Computed values

With GGA-PBE, we obtain for hafnium tungsten nitride (HfWN2) in No. 187 a formation energy from the elements of -0.88 eV atom⁻¹.
Calculations on AlBAs2 in No. 115 (-1% biaxial strain in the (001) plane) with r²SCAN yield a directional harmonic mean hole mass ⟨1/m_h*⟩⁻¹ of 0.233 m_0, a total energy per atom referenced to zero strain of 2.233 meV atom⁻¹ and a mean in-plane stress (negative in compression) of -1.896 GPa.